Crystal, Space group, Case, Theory, Remark, Defect formation energy at mid-gap [eV]
LaSiBO5, P31, "Eu on La's site, in the growth that favours it most", r2SCAN with HSE06 band edges, -, 0.02
NaYRuH6, "F-43m, no. 216", "Hf_Y center, in the growth that favours it most", r2SCAN with HSE06 band edges, -, 1.78
W2SeS3, "Pm, no. 6", "N_S center, site 1b at 0.33 0.5 0.24, in the growth that favours it most", r2SCAN+rVV10 with HSE06 band edges, -, 0.76
Rb3Tl2I5, "C2/m, no. 12", "Tl_Rb center, site 4i at 0.2 0 0.8, in the growth that favours it most", r2SCAN+rVV10 with HSE06 band edges, further charges may be stable, 0.00
Ge5Si11, "Cm, no. 8", "v_Si center, site 2a at 1.0 0 0.5, in the growth that favours it most", r2SCAN with HSE06 band edges, -, 3.35
MgCdTe2, "I-42d, no. 122", "vanadium on the Mg site, in the growth that favours it most", r2SCAN+rVV10 with HSE06 band edges, -, 1.13
K2LiAlH6, "R-3m, no. 166", "Li_i center, in equilibrium with the phases into which the crystal would decompose", r2SCAN with HSE06 band edges, -, 0.84
BaMo4O8(PO4)2, I-42m, "Fe on Mo's site, in the growth that favours it most", r2SCAN with HSE06 band edges, further charges may be stable, 2.13
MgHg2S3, "Cmc21, no. 36", "v_Mg center, in the growth that favours it most", r2SCAN+rVV10 with HSE06 band edges, further charges may be stable, 1.60
Sr6ZrO8, "Fm-3m, no. 225", "Pm_Sr center, in the growth that favours it most", r2SCAN with HSE06 band edges, further charges may be stable, -1.41
gallium vanadate, "Cmcm, no. 63", "Va_O center, site 8f at 0 0.24 0.03, in the growth that favours it most", r2SCAN with HSE06 band edges, further charges may be stable, 2.20
magnesium sulfide, "R3m, no. 160", "Nd_Mg center, site 3a at 0 0 0.22, in the growth that favours it most", r2SCAN with HSE06 band edges, further charges may be stable, 0.42
Ag2SnTe2S, "Cmc21, no. 36", "H_i center, in the growth that favours it most", r2SCAN+rVV10 with HSE06 band edges, further charges may be stable, 1.36
NbSe2Cl2, P-1, "F on Cl's site, site 2i at 0.16 0.99 0.78, in the growth that favours it most", r2SCAN+rVV10 with HSE06 band edges, further charges may be stable, 0.55
TiSi2O6, "C2/c, no. 15", "P_Si center, in the growth that favours it most", r2SCAN with HSE06 band edges, -, -1.22
RbNaZn2P2, P-3m1, "O on P's site, in the growth that favours it most", r2SCAN with HSE06 band edges, -, 2.49